Compound  Space group  Theory  Absorption of a small sphere in water (400 to 700 nm) [μm²/μm³]  Absorption of a small sphere in water (700 to 1350 nm) [μm²/μm³]
Y2Ti2O5Te2  I4/mmm  r²SCAN+rVV10  6.0  1.6
trigonal La2NiPd3Al2  P3m1  r²SCAN  22  7.1